With AK13, we obtain for Cd3Al2S5Se (R3) an electron effective mass of 0.42 electron masses.

Calculations on MgBaSbH (P4/nmm, no. 129) with SCAN+rVV10 yield an electron effective mass of 0.43 electron masses.

With r2SCAN, we obtain for BiTiPbNaO6 (F-43m, no. 216) an electron effective mass of 0.35 electron masses.

With WC, we obtain for InAl5Sb2As4 (P3m1, no. 156) an electron effective mass of 0.07 electron masses.

Calculations on CaF2 (Fm-3m) (-1% uniaxial strain along [111]) with mBJ yield an electron effective mass of 3.21 electron masses.

With LDA, we obtain for Ga2In3N5 (I-4m2, no. 119) (remark: doubtful: the gap is so narrow that the bands may be inverted) an electron effective mass of 0.03 electron masses.

With LDA, we obtain for NiKSbBr2Cl4 (C2, no. 5) an electron effective mass of 4.39 electron masses.

With MS0, we obtain for NiCs2BrCl5 (I4mm, no. 107) (remark: doubtful: the cell may not be fully relaxed) an electron effective mass of 1.33 electron masses.

With PBEsol, we obtain for AlGaP2 (R3m, no. 160) (cell parameters taken from GaAlAs2) an electron effective mass of 0.10 electron masses.

With HSE06, we obtain for Al2ZnO4 spinel (Fd-3m, no. 227) (shear strain of +3% between the [001] and [110] directions) an electron effective mass of 0.37 electron masses.

Calculations on MnCdSe2 (Cm, no. 8) ((001)-plane biaxial strain: +1.6%, cell clamped out of plane) with LDA yield an electron effective mass of 0.11 electron masses.

Calculations on Y2Si2O7 (P2_1/m, no. 11) (under biaxial strain of -1% in the (001) plane) with r2SCAN yield an electron effective mass of 0.49 electron masses.

With r2SCAN, we obtain for Ca2TlKBr6 (R3, no. 146) an electron effective mass of 0.74 electron masses.

With HLE17, we obtain for C13H16Ru (P2_12_12_1, no. 19) (at 4 GPa) an electron effective mass of 4.87 electron masses.

Calculations on Na3PO4 (I-42m) with r2SCAN yield an electron effective mass of 0.51 electron masses.

With TM, we obtain for wolframite-type WMgO4 (uniaxial [010] strain of -0.5%) an electron effective mass of 2.07 electron masses.

With LMBJ, we obtain for NaBaHgBi (F-43m) an electron effective mass of 0.22 electron masses.

With AM05, we obtain for ZnGeF6 (P-31c, no. 163) an electron effective mass of 0.50 electron masses.

With r2SCAN, we obtain for WMoHf2O10 (Pm, no. 6) (under biaxial strain of +1% in the (001) plane) (remark: doubtful) an electron effective mass of 0.95 electron masses.

With PBEsol, we obtain for GaAl3BP5 (Cm, no. 8) (uniaxially strained by +2% along [001], zero transverse strain) an electron effective mass of 0.33 electron masses.

With PBEsol, we obtain for Hg4CdMgS6 (Cm, no. 8) (uniaxial [100] strain of -1.6%) an electron effective mass of 0.05 electron masses.

With AM05, we obtain for Lu2SSe2 (Immm, no. 71) (uniaxial [001] strain of +1%) an electron effective mass of 0.35 electron masses.

With LMBJ, we obtain for TaSrAsO6 (P312, no. 149) an electron effective mass of 0.94 electron masses.

With r2SCAN, we obtain for BiScS3 (P-1, no. 2) an electron effective mass of 1.33 electron masses.